Computed values

At the PBE level, Ta3Ge2Si4 (C222) (remark: without LO-TO splitting) shows a maximum zone-center phonon frequency (no LO-TO splitting) of 395 cm⁻¹.
At the PBEsol level, GaAlNP (P3m1) (remark: without LO-TO splitting) shows a maximum zone-center phonon frequency (no LO-TO splitting) of 663 cm⁻¹.